DFT (r2SCAN) run on K2NiF4-type Sr2FeO4, uudd state (remark: doubtful) finished: energy relative to the parallel start = 33.77 meV per Fe atom
hybrid DFT (HSE06) run on Al2NP (space group R3m) finished: formation energy = -0.8 eV/atom
DFT (r2SCAN) run on Fe3N2 (space group I4/mmm), spins alternating (110) planes finished: net magnetic moment = 0.0 μB/atom
PET-OMAD-S (machine-learned potential) run on HfTaZr2Ge2 (space group P4mm) finished: formation energy = -0.5 eV/atom
DFT (r2SCAN) run on RbLi2CrO4 (space group I-42m), spins antiparallel between neighbouring (110) planes finished: net magnetic moment = 0.0 μB/atom
DFT-PBEsol run on LaMnSi2 (space group Cmcm) finished: calculated band gap = 0.0 eV
HISS run on MoAg7 (space group I4/mmm) (remark: not the ground state) finished: density of states within about 0.4 eV of the Fermi level = 0.260 states/eV per atom, largest spin moment on one atom = 3.656 μB
PBEsol+SOC run on NiO (space group R3m) finished: net magnetic moment = 0.9 μB/atom
MACE-MPA-0 (machine-learned potential) run on Ni10CuPd (space group P-6m2) finished: volume = 11 Å³/atom
DFT-PBEsol run on Rb3CoH6 (space group Fm-3m) finished: volume = 15 Å³/atom
MACE-MPA-0 (machine-learned potential) run on Hf7Rh6 (space group R-3m) (remark: without LO-TO splitting) finished: highest zone-center phonon frequency = 225 cm-1
hybrid DFT (HSE06) run on AgPt2CoAl4 (space group Cmmm) (remark: doubtful: it includes the strain energy of another functional's geometry) finished: formation energy = -0.6 eV/atom